We ran HSE06 on r2SCAN geometries on an O atom (bonded to 3 In and 1 Zn; 3.32 Å from the defect) at an O vacancy (charge 0; the missing O was bonded to 2 In and 1 Zn; nearest metals In at 1.8 Å, In at 1.9 Å, Zn at 2.0 Å, Ga at 3.0 Å and Zn at 3.4 Å) in a-InGaZnO₄ (cooling rate 3 K/ps) (remark: such values missed their lab check; a learned potential made the glass) and found that its C_Q(¹⁷O) is -2.68 MHz.